Simulation summary

formula & symmetry & system & method & remark & result \\
\hline
NH₂/NH-terminated β-Si₃N₄(0001) (6.0 NH₂/nm², 6.0 NH/nm²) & - & etch step (*N)2(*NH)SiF + HF(g) → (*N)2SiF2···*NH2 (HF adding across the Si-N back bond (to *NH); biaxially strained by -4%), simulation cell of 1.38 nm² & r2SCAN+rVV10 & this method missed its lab check on barriers; a lower path may exist & activation barrier (from the adsorbed state) 1.35 eV; transition-state energy (relative to the separated reactants) 0.83 eV; reverse barrier 0.61 eV \\
wurtzite GaN & P6₃mc & v_Ga–v_N, charge +3, spin 3/2, about Cs symmetry, nucleus: N with 4 Ga at 1.93 to 1.96 Å, 2.99 Å from the atom with the most spin, mean of 2 alike & DD-PBE0 on HSE06 geometries & a state with opposed spins is lower; the ground state is unsure & isotropic ¹⁴N hyperfine coupling a 1.45 MHz; axial ¹⁴N hyperfine coupling b (A∥ = a + 2b) 0.87 MHz; quadrupole coupling eQVzz/h of ¹⁴N 0.24 MHz; net spin on the atom (in its Voronoi cell) 0.046 electrons \\
amorphous oxide with a metal composition of In:Ga:Zn = 10:1:1 & - & In atom (bonded to 5 O at 2.03 to 2.24 Å), melt-quench model no. 2, without defects & r2SCAN with semicore states & such values missed their lab check, which had only other elements; a learned potential made the glass & quadrupole coupling C_Q of ¹¹⁵In -276 MHz \\
gaseous Ti(SiH2Cl)(CH3)Cl2 & - & - & ωB97X-D3(BJ) & - & dipole moment 3.23 D \\
C & Fd-3m & ordered alloy with Ga on 1 of 16 C sites, cell formula C₁₅Ga, SG F-43m, charge 0, shear plane (111), shear direction [11-2], other σij = 0 & RPBE & not checked against measurements; earlier instabilities weren't tested & ideal shear strength (first peak of the true stress) 47.6 GPa; engineering shear strain at the peak stress 22.4 %; change in the ideal shear strength from the pure host's -46.7 % \\
reaction of the F⁻ anion with Si(CH₃)₂(NH₂)–NHSiH₃ (model compound for SiCN) that cleaves the Si–N linkage in water & - & microsolvated by 3 extra waters, 1 mol/L etchant, associative route & ωB97M-V/SMD//B3LYP-D4 & this method missed its lab check; ωB97M-V's Si-N barriers are far below those from measured etch rates & Gibbs energy barrier at 25 °C (largest rise from the reactants or any minimum reached first) 97.5 kJ/mol; log10 of the Eyring rate per bond in s⁻¹ (25 °C, 1 mol/L of etchant) -4.3; log10 of the second-order Eyring rate constant per bond in L mol⁻¹ s⁻¹ (25 °C, dilute limit) -4.3 \\
a-SiCN:H (39 at.% H, Si₃₆N₂₂C₂₈H₅₄) & - & reaction Si-CH3 + H2S → Si-SH + CH4 of one molecule with one Si-CH3 bond, at one 1.87 Å bond picked as typical, with the attacked Si bonded to 1 H and 3 C, and the leaving C to 3 H and 1 Si at angles of 105°, 113° and 114° to the bond, in the product & r2SCAN+rVV10 & the glass is a bond-switching model & distance from the attacked Si to the molecule's S 2.16 Å \\
reaction AlH(iPr-amd)* → Al(iPr-amd)* + H* on Al/Ni-terminated NiAl(110) & - & iPr-amd: N,N'-diisopropylacetamidinate & harmonic transition-state theory on r2SCAN+rVV10//rev-vdW-DF2 & the same calculation in rev-vdW-DF2 missed its lab check on barriers & log10 of the forward rate constant in s⁻¹ (200 °C) 12.2; log10 of the forward rate constant in s⁻¹ (300 °C) 12.4; log10 of the forward rate constant in s⁻¹ (400 °C) 12.5; log10 of the backward rate constant in s⁻¹ (300 °C, per site at unit coverages) 11.1 \\
electron-induced heterolytic dissociation Pt(CO)₃ → Pt(CO)₂⁻ + CO⁺ in the gas phase & - & - & B2GP-PLYP-D3(BJ)//ωB97X-D3(BJ) & not checked against measurements & thermochemical threshold energy at 0 K 14.13 eV \\
clean Ru(0001) & - & N,N-dimethylaniline adsorbed, 1.01 nm² surface unit cell, gas-phase pressure of 10 Pa & transition-state theory on rev-vdW-DF2//r2SCAN+rVV10 & this method missed its lab check on desorption & log10 of the equilibrium fractional coverage by the intact molecule, ignoring reactions (250 °C) 0.0 \\
amorphous In-Ga-Zn oxide (In:Ga:Zn = 2:1:1) & - & In atom (neighbours O at 2.12, 2.13, 2.17, 2.17 and 2.32 Å; nearest metal Zn at 2.97 Å; 2.09 Å from the defect) with the most spin in its sphere at an O vacancy (charge +1; the missing O was bonded to 3 In and 1 Zn; nearest metals In at 2.1 Å, Zn at 2.2 Å, In at 2.3 Å, In at 2.5 Å and Ga at 3.3 Å) & HSE06 on r2SCAN geometries & a learned potential made the glass; it may ionize in a larger cell; this form is never the stable one in HSE06 & net s spin on the atom (in its PAW sphere) 0.060 electrons; net p spin on the atom (in its PAW sphere) 0.036 electrons; net d spin on the atom (in its PAW sphere) 0.008 electrons \\
the reaction SiCl3CH3* → CH3* + SiCl3* on Si-terminated TiSi(210) (axes b < c < a) & - & - & harmonic transition-state theory on RPBE//rev-vdW-DF2 & a lower path, on which other bonds change too, may exist & log10 of the backward rate constant in s⁻¹ (300 °C, per site at unit coverages) -6.8; log10 of the reaction probability per collision from the gas (300 °C) -26.5 \\